DFT results

| Crystal | Symmetry | Theory | Mixing energy relative to Mo2Cr3Fe and Mo2Mn3Fe in the R-3m structure [meV atom⁻¹] |
|---|---|---|---|
| Mo-Mn-Cr-Fe compound Mo2Mn2CrFe | #12 | PET-OMat-S (machine-learned potential) | -13.76 |